beta-Si₃N₄, O-for-N substitution neighboring a N-site vacancy, on the N site with 3 Si neighbours at a mean 1.73 Å and the N site with 3 Si neighbours at a mean 1.74 Å, net spin 0 μB at charge 0 and 1 μB at charge -1, in a metastable form at charge 0 by HSE06 hybrid DFT (remark: such barriers missed their lab check, and real ones can be far lower) -> Marcus barrier height for electron trapping at the defect with charge 0 0.40 eV, classical h⁺ capture barrier (CCD curve crossing, q_initial = -1) 2.28 eV, Marcus-theory energy barrier to hole capture, initial charge -1 1.06 eV
HfO₂/SiO₂ gate stack on Si(001), Hf atom (bonded to 6 O at 2.06 to 2.30 Å and 1 Hf at 3.82 Å; 2.0 Å from the defect's centre; 2.2 Å into the amorphous HfO2 from the SiO2/HfO2 interface nearest the channel's upper face) at an O vacancy (charge 0; 1.1 Å into the amorphous HfO2 from the SiO2/HfO2 interface nearest the channel's upper face) in a stack by r2SCAN ΔSCF on HSE06 geometries (remark: atoms' shifts narrowly missed their lab check; one small model of the interface; without the defect, a final state kept from drawing electrons into an empty level; a final state kept from drawing electrons into an empty level; the frozen core made Hf's shifts 21% too large in test molecules) -> EB(Hf 4f, with defect) − EB(Hf 4f, same atom without defect) -0.52 eV
one added water molecule (whole or as two hydroxyls) in amorphous In-Ga oxide (In:Ga = 2:1), at a site beside a void where it rests at charge 0 as two hydroxyls, with O bonded to Ga at 2.05 Å, In at 2.15 Å, In at 2.35 Å, and O bonded to Ga at 2.10 Å, In at 2.13 Å, In at 2.23 Å, Fermi level at the conduction band minimum, against water vapour by HSE06 (relaxed in HSE06) (remark: a learned potential made the glass; not checked against measurements, and a related check on crystals missed; without dispersion; one site in one model) -> defect formation energy, q = 0 -0.36 eV
Cu in Fm3̄m, cubic, (111) cleavage through a layer of substitutional Ag on Cu sites, 2.01 Ag per nm² or 1 per 9 primitive cells of the plane, neutral cell, cut between atomic planes 2.06 Å apart by r2SCAN meta-GGA (remark: this method missed its lab check) -> relaxed ΔW_sep per Ag atom (bulk-to-surface E_seg, negative if embrittling) -0.58 eV, relative shift of the relaxed separation work from the pure-crystal value -5.9 %
Pca2_1 Hf₀.₅Zr₀.₅O₂(111) ferroelectric capacitor with Ir(111) electrodes under short-circuit boundary conditions, 6 cation planes thick, ordered alloy, fcc Ir strained to fit the film, abrupt single-domain model, polarization counted from cubic fluorite, with 1/2 O added for each outermost cation at its top interface, polarized away from the top interface, at the interface that the polarization points away from by r2SCAN+rVV10 (remark: not checked against measurements) -> 2D density of O(film)···Ir(electrode) close contacts 17.7 per nm², smallest interatomic separation between film-side O and electrode-side Ir 2.01 angstrom, ⟨d⟩ of O(film)–Ir(electrode) contacts 2.08 angstrom, 2D density of Hf(film)···Ir(electrode) close contacts 4.4 per nm², smallest interatomic separation between film-side Hf and electrode-side Ir 3.43 angstrom, ⟨d⟩ of Hf(film)–Ir(electrode) contacts 3.53 angstrom
RhSi in Pnma, orthorhombic, substrate-free layer, 0.77 nm thick, parallel to the (010) plane, 5 atomic layers, 300 K, current along [100] by RPBE on rescaled r2SCAN geometries (remark: not checked against measurements; functionals differ widely on its moments) -> width-normalized ballistic conductance 3.08 G₀/nm, conductance per unit cross-section in the ballistic limit 0.306 ×10¹⁵ S/m², ballistic conductance per unit area normalised by its bulk value 2.65, conductivity ratio σ/σ_bulk assuming equal, constant relaxation times 3.66
beta-Ga₂O₃ in C2/m, monoclinic, Se-for-O substitution, charge +1, spin 1/2, on the O site with 3 Ga at a mean 1.91 Å, about C1 symmetry, nucleus: O with 3 Ga at 1.85 to 1.93 Å, 3.26 Å from the atom with the most spin by DD-PBE0 on HSE06 geometries (remark: this charge is never the stable one) -> isotropic part of the ¹⁷O hyperfine tensor -16.4 MHz, axial component of the ¹⁷O hyperfine tensor, (A∥ − A_iso)/2 -5.35 MHz, ¹⁷O quadrupole coupling constant 6.88 MHz, local spin population from Voronoi analysis 0.035 electrons
amorphous In-Ga-Zn-O (In:Ga:Zn = 5:1:6), In atom (bonded to 6 O; 2.97 Å from the defect) at interstitial H (charge +1; as a hydroxyl; nearest metals Zn at 2.4 Å, In at 2.5 Å, In at 2.6 Å, In at 2.7 Å and In at 3.0 Å) by HSE06 on r2SCAN geometries (remark: such values missed their lab check, which had only other elements; a learned potential made the glass; the structure isn't a minimum in HSE06) -> ¹¹⁵In quadrupolar coupling constant C_Q 204 MHz
amorphous In-Ga-Zn-O (In:Ga:Zn = 1:2:1), Ga atom (bonded to 4 O; 3.21 Å from the defect) at an O vacancy holding one H (charge -1; as H on metal; the missing O was bonded to 1 In, 1 Ga and 1 Zn; nearest metals Ga at 1.6 Å, Zn at 1.7 Å, In at 2.5 Å, Zn at 3.2 Å and Ga at 3.2 Å) by LAK on r2SCAN geometries (remark: such values missed their lab check; a learned potential made the glass; metals trap two of the electrons, and in HSE06 such forms are almost never as stable as charge +1) -> ⁷¹Ga quadrupole coupling constant (C_Q) 8.8 MHz
amorphous In-Ga-Zn-O (In:Ga:Zn = 4:1:1), O atom (bonded to 2 In and 1 Ga; 3.31 Å from the defect) at an O vacancy with one H 3.7 Å away (charge -1; as H on metal; the missing O was bonded to 4 In; the metals nearest to the vacant site are Ga at 1.7 Å, In at 1.7 Å, In at 1.8 Å, In at 3.2 Å and Zn at 3.6 Å) by r2SCAN meta-GGA (remark: not checked against measurements; a learned potential made the glass; it may ionize in a larger cell; metals trap two of the electrons, and in HSE06 such forms are almost never as stable as charge +1; without the cell's charged background, about 0.2 eV higher per unit of positive charge; with the core hole its sign may differ) -> ΔEB(O 1s, initial state) with respect to the pristine-film O average 0.11 eV, initial-state chemical shift of the O 1s XPS binding energy from the same atom's defect-free value -0.06 eV
Ta in Im3̄m, cubic, Ar randomly substituted for Ta, 3.0 per 100 lattice sites by DFT (PBEsol) (remark: many defects may have changed form on relaxing) -> DOS at EF 1.2 states/(eV atom)
h-BN in P6₃/mmc, hexagonal, Al-for-B substitution neighboring antisite B on the N sublattice, at the measured lattice, charge +3, spin 1/2, about Cs symmetry, nucleus: N with 3 B at 1.43 to 1.49 Å, 3.17 Å from the atom with the most spin, mean of 2 alike by DD-PBE0 on HSE06 geometries -> ¹⁴N Fermi contact hyperfine constant 1.34 MHz, dipolar hyperfine coupling T of ¹⁴N (A∥ = A_iso + 2T) 1.39 MHz, e²Qq/h (¹⁴N) 0.92 MHz, local spin population from Voronoi analysis 0.024 electrons
GaSb (F-43m) with C on 3.12% of the Sb sites (5.5×10²⁰ cm⁻³), periodic array of neutral dopants, at the undoped r2SCAN+rVV10 lattice, no spin-orbit coupling by r2SCAN meta-GGA (remark: the same calculation in HSE06 missed its lab check) -> optical m* for p-type carriers 0.331 m₀, Drude plasma frequency 1.51 eV
Nb₃Al in Pm3̄n, cubic, substrate-free layer, 1.76 nm thick, parallel to the (100) plane, 13 atomic layers, both faces Al/Nb-terminated, 300 K, current along the more conductive in-plane <100> axis, by projection on atomic spheres by r2SCAN meta-GGA (remark: magnetic here, unlike the bulk, perhaps spuriously; functionals differ widely on its moments) -> fraction of the ballistic conductance carried by layer 1 from the top (Al/Nb) 8.0 %, fraction of the ballistic conductance carried by layer 2 from the top (Nb) 4.7 %, fraction of the ballistic conductance carried by layer 3 from the top (Al/Nb) 8.8 %, fraction of the ballistic conductance carried by layer 4 from the top (Nb) 5.7 %, fraction of the ballistic conductance carried by layer 5 from the top (Al/Nb) 10.7 %, fraction of the ballistic conductance carried by layer 6 from the top (Nb) 5.8 %
a Si vacancy with added 3 H near the interface of nitrided SiO2 on 4H-SiC(11-20), 2.2 Å into the 4H-SiC from interface 1 by HSE06 hybrid DFT (remark: one site in one model; shallow levels aren't counted) -> favored charge state with the Fermi energy at the 4H-SiC VBM 1 e, equilibrium charge state at EF = EC in 4H-SiC -1 e
amorphous Ga-Zn oxide (Ga:Zn = 5:1), O atom (bonded to 3 Ga; 2.81 Å from the defect) at an O vacancy (charge 0; the missing O was bonded to 2 Ga and 1 Zn; nearest metals Zn at 1.6 Å, Ga at 1.7 Å, Ga at 1.7 Å, Ga at 3.2 Å and Ga at 3.7 Å) by r2SCAN meta-GGA (remark: such values missed their lab check; a learned potential made the glass) -> C_Q (e²qQ/h) of ¹⁷O 4.72 MHz, EFG tensor asymmetry 0.65
the gas-phase ligand exchange ScCp2Cl + Zn(C2H5)2 → Sc(C2H5)Cp2 + Zn(C2H5)Cl by ωB97X-D3(BJ) -> Sc–Cl bond distance (reacting bond, first reactant) 2.37 angstrom, Mayer bond order of the first reactant's reacting scandium–chlorine bond 1.00, Hirshfeld partial charge on the Sc atom of the first reactant 0.44 e, length of the reacting Zn–C bond in the second reactant 1.96 angstrom, Zn-C Mayer BO (reacting bond, reactant 2) 0.97, net atomic charge of Zn in the second reactant from Hirshfeld analysis 0.48 e
bare TiN(100), one impact of a neutral 25 eV Xe atom, incident along the normal, on a line that passes 1.08 Å from N at the top and 1.12 Å from Ti 0.2 Å below the top, slab at 0 K, depths below the host's highest atom, negative above it by r2SCAN molecular dynamics (remark: one trajectory, not a mean) -> change in potential energy ΔU at t = 60.6 fs 12.35 eV, change in potential energy ΔU at t = 102.7 fs 19.36 eV, change in potential energy ΔU at t = 175.7 fs 11.92 eV, change in potential energy ΔU at t = 198.1 fs 8.27 eV, change in potential energy ΔU at t = 216.1 fs 5.81 eV, change in potential energy ΔU at t = 250.6 fs 6.25 eV
Ce-doped wurtzite ZnO with Ce on 4.17% of cation sites and charge-compensating vacancies on 4.17% of cation sites, stress-free, one quasi-random Zn44Ce2O48 cell by HSE06 hybrid DFT (remark: not checked against measurements) -> piezoelectric coupling coefficient kt^2 4.0 %
zinc-blende CdS in F-43m, Bi on S's site, in the growth that favours it most, with chemical potentials relative to the elements of 0 eV for Bi and -1.61 eV for S by r2SCAN with HSE06 band edges (remark: an unsure finite-size correction; not checked against measurements) -> E_f(q = +5, EF = E_VBM) -0.13 eV, E_f(q = +4, EF = E_VBM) -0.08 eV, E_f(q = +3, EF = E_VBM) -0.11 eV
CO₂* → CO* + O* on Si-terminated tetragonal MoSi₂(112) with 7.3 O/nm² preadsorbed, 1.24 nm² cell by rev-vdW-DF2 (remark: this method missed its lab check on clean surfaces' barriers; the layer has a lower arrangement that the search missed; the surface itself rearranges; counts from the reactant's rearranged layer; the top may be too high, as its layer is in a higher form than the reactant's; may include a further rebuilding of the surface; only an estimate, as no saddle converged) -> ETS(covered) − ETS(clean), both relative to the gas phase 0.32 eV
Ge_2O≡Ge dangling bond near the Ge(001)/Al₂O₃ interface, 0.3 Å into the Ge from interface 2, the lower (001) face of Ge against Al2O3, total charge 0, reaction: Ge-H + H2O → Ge-OH + H2 by HISS + transition-state theory with a kT/h prefactor (remark: one path at one site in one model; not checked against measurements) -> lg(kf/s⁻¹), ZPE-corrected, at 125 °C -9.7, lg(kf/s⁻¹), ZPE-corrected, at 400 °C -0.2, log10 k_−1 (k_−1 in s⁻¹, reverse step, ZPE-corrected) at 125 °C 1.5, log10 k_−1 (k_−1 in s⁻¹, reverse step, ZPE-corrected) at 400 °C 6.4
monoclinic HfO2 in P21/c, La on Hf's site next to Zr on Hf's site, charge -1 by r2SCAN meta-GGA (remark: such values missed their lab check) -> initial-state O 1s BE shift vs. pristine bulk (one atom, 4.3 Å from defect center) -0.31 eV
HfZrO4 in Pc, Zn on Hf's site, net spin 0 μB at charge 0 and 1 μB at charge -1 by DD-r2SCAN (remark: one charge is never the lowest (negative U)) -> E(0/-1) - E_VBM 1.90 eV, E_CBM - E(0/-1) 4.43 eV
polar o-phase (Pca21) ZrO₂ (111) film with 6 layers of metal ions and vacuum on both sides, polar axis c, 1×2 cell, with 2 × (OH⁻ added on the positive face and H⁺ added on the negative face), doped with 2 Y for Zr and 1 O vacancy per 92 Å² cell, dopants in the middle layers by LDA on r2SCAN+rVV10 geometries (remark: not checked against measurements; sensitive to the arrangement of H; its sign can depend on which middle layer the dopants took) -> vacuum-level step change ΔΔE_vac (doped minus undoped, positive minus negative side of the polarisation) -0.33 eV
bulk Y₂O₃ crystal in Ia-3, etch reaction 1/2 Y2O3(s) + 3 Hacnac(g) → Y(acnac)3(g) + 1.5 H2O(g) (acnac = 4-iminopent-2-en-2-olate) by r2SCAN+rVV10 -> overall reaction energy per removed atom 0.79 eV
clean (100) surface of germanium with p(2×2) ordering of buckled dimers, Ge atom (in Cl2Ge; bonded to 2 Cl, and to Ge of the surface) of reacted GeCl4 (split into Cl2Ge (on Ge) and 2 × Cl (on Ge)), coverage 0.78 per nm² by PBEsol ΔSCF on r2SCAN+rVV10 geometries (remark: not checked against measurements; a 3p hole stands in for the 3d one; other products may be lower; less sure, as electrons probably drifted into a level that the hole pulls down) -> Ge 3d5/2 binding energy shift relative to Ge bonded to 4 Cl in gas-phase GeCl₄ -4.04 eV
α-quartz SiO₂(0001) terminated by geminal silanols at 9.7 per nm², reaction O-H* + AlMe3 → O-AlMe2* + CH4 (first ligand exchange), 1.44 nm² cell by transition-state theory on ωB97M-V//r2SCAN+rVV10 with a CCSD(T) cluster correction (remark: r2SCAN+rVV10 missed its lab check on barriers) -> log10 of the number of barrier crossings per second per free site from the gas at 1 Torr, 100 °C 1.5, log10 of the number of barrier crossings per second per free site from the gas at 1 Torr, 200 °C 1.0, log10 of the number of barrier crossings per second per free site from the gas at 1 Torr, 300 °C 0.6, log10 of the number of barrier crossings per second per free site from the gas at 1 Torr, 400 °C 0.4, log10 of the surface reaction rate constant in s⁻¹, starting from the adsorbed state, at 100 °C 2.4, log10 of the surface reaction rate constant in s⁻¹, starting from the adsorbed state, at 200 °C 4.5
amorphous La₂Hf₂O₇ network, reaction Hf-O + H2O → Hf-OH + H-O of one molecule with one Hf-O bond, at one typical bond by r2SCAN+rVV10 (remark: this method missed its lab check on reaction energies; a learned potential made the glass; the search is unsure in glasses with a metal; many such bonds gave no path; the energy may include a settling of the glass) -> net reaction energy E_rxn (reference: molecule in vacuum and empty glass matrix, negative values favorable) -0.54 eV
a Ge dangling bond (backed by three Ge) with added H near the interface of GeO2 on Ge(001), 0.8 Å into the Ge from interface 1 by r2SCAN meta-GGA (remark: one site in one model; a lower structure may be missing; not checked against measurements) -> energy released on binding a free H atom, with the defect in charge state 0 both before and after 3.04 eV, binding energy Eb with respect to a free H atom (EF at the Ge VBM, Eb > 0 if bound) 2.90 eV, binding energy referenced to a single H atom in vacuum (Fermi level midway between the Ge VBM and CBM, positive for exothermic binding) 2.77 eV, energy required to remove H as a free atom with EF at the bottom of the Ge conduction band 2.64 eV
H-terminated 4H-SiC(0001̄) (one H per top C) with 1.0 H per nm² replaced by F, 0.98 nm² cell by r2SCAN+rVV10 (remark: on the hexagonally stacked one of this polytype's two terraces) -> ⟨q_Bader⟩ before modification, surface C sites taking up 1 added F -2.19 e, final-state mean Bader charge of surface carbon bonded to 1 added F -1.60 e, initial mean bond distance to back-bonded Si neighbours, intact bonds, for surface C that takes up 1 added F 1.873 angstrom, avg. C-Si back bond length, modified surface, intact bonds, surface C with 1 added F 1.887 angstrom
(001)-oriented polar orthorhombic HfO₂ (space group Pca2_1) between short-circuited (110)-oriented tungsten electrodes, 8 cation planes thick, bcc W strained to fit the film, abrupt single-domain model, polarization counted from cubic fluorite, with 1 O added for each outermost cation at its top interface, polarized toward the top interface by RPBE on r2SCAN+rVV10 geometries (remark: not checked against measurements) -> top-interface n-type SBH change from its stoichiometric value -0.53 eV